{"compound": "orthorhombic Pd2Sc7Te2", "space_group": "Imm2", "method": "PET-OMat-S (machine-learned potential)", "volume per atom [Å³ per atom]": 22.7}
{"compound": "triclinic copper cadmium germanium selenide", "space_group": "P1", "method": "r²SCAN", "volume per atom [Å³ per atom]": 23.2}
{"compound": "tetragonal Ag5Au2", "space_group": "I4/mmm", "system": "-2% biaxial strain in the (100) plane", "method": "EAM (force field)", "volume per atom [Å³ per atom]": 16.7}
{"compound": "Co6PtPd", "space_group": "P4/mmm", "system": "+3.6% uniaxial strain along [110]", "method": "EAM (force field)", "volume per atom [Å³ per atom]": 12.2}
{"compound": "tetragonal C2PtU2", "space_group": "I4/mmm", "method": "LDA", "volume per atom [Å³ per atom]": 14.7}
{"compound": "orthorhombic Cu2O5Sr2", "space_group": "Pbam", "system": "+2.4% uniaxial strain along [100]", "method": "HSE06", "volume per atom [Å³ per atom]": 12.5}
{"compound": "monoclinic O8Si3Te", "space_group": "C2", "method": "r²SCAN", "volume per atom [Å³ per atom]": 13.9}
{"compound": "tetragonal CoCu8", "space_group": "I4/mmm", "method": "EAM (force field)", "volume per atom [Å³ per atom]": 12.3}
{"compound": "rhombohedral Br3Li3MoO3", "space_group": "R3", "method": "r²SCAN", "volume per atom [Å³ per atom]": 17.4}
{"compound": "SrAlB2O6", "space_group": "R-3", "system": "at 6 GPa", "method": "PBEsol", "volume per atom [Å³ per atom]": 10.2}
{"compound": "tetragonal Cu2O2Sr", "space_group": "I41/amd", "system": "-1% biaxial strain in the (001) plane", "method": "PET-OMat-S (machine-learned potential)", "volume per atom [Å³ per atom]": 14.8}
{"compound": "AgRuNi2C", "space_group": "P4/mmm", "method": "MACE-MPA-0 (machine-learned potential)", "volume per atom [Å³ per atom]": 12.0}
{"compound": "orthorhombic Al6NiPtTi4", "space_group": "Imm2", "system": "-0.5% biaxial strain in the (001) plane", "method": "EAM (force field)", "volume per atom [Å³ per atom]": 16.2}
{"compound": "Lu2AsTe", "space_group": "P-3m1", "method": "PET-OMAD-S (machine-learned potential)", "volume per atom [Å³ per atom]": 25.0}
{"compound": "tetragonal LiRbSe", "space_group": "P4/nmm", "system": "-1.2% uniaxial strain along [100]", "method": "PET-OMat-S+D3(BJ) (machine-learned potential)", "volume per atom [Å³ per atom]": 25.3}
{"compound": "tetragonal CuPt5Si", "space_group": "P4/mmm", "method": "SG4", "volume per atom [Å³ per atom]": 14.7}